HfSeO, sheet, +0.5% biaxial strain in its plane by DFT-PBEsol → lowest optical phonon at the zone centre (negative if imaginary) 128.9 cm⁻¹
YInAlN3 (P21) by MACE-MPA-0 (machine-learned potential) → lowest optical phonon at the zone centre (negative if imaginary) 100.1 cm⁻¹
Sr2OS (R-3m) by DFT-PBE → lowest optical phonon at the zone centre (negative if imaginary) 95.74 cm⁻¹, mean electronic relative permittivity 4.451
Rb2LiBiCl6 (P4/mmm) by DFT-PBE → lowest optical phonon at the zone centre (negative if imaginary) -29.09 cm⁻¹
In3P2As (Imm2) by DFT (LDA) → lowest optical phonon at the zone centre (negative if imaginary) 57.12 cm⁻¹
L12 Pt3Sn, 2.5 GPa by DFT-r2SCAN → lowest optical phonon at the zone centre (negative if imaginary) 90.66 cm⁻¹
Ti2TaRu3 (P4/mmm) by PET-OMAD-S (machine-learned potential) → lowest optical phonon at the zone centre (negative if imaginary) 93.63 cm⁻¹
orthorhombic platinum monosilicide, +2% isotropic strain within the (001) plane by PET-OMAD-S (machine-learned potential) → lowest optical phonon at the zone centre (negative if imaginary) -33.61 cm⁻¹